{"formula": "BaWO4 (barium tungstate)", "sg": "Cmcm, orthorhombic", "xc": "MACE-MPA-0 (machine-learned potential)", "average volume per atom [Å3/atom]": 15.3}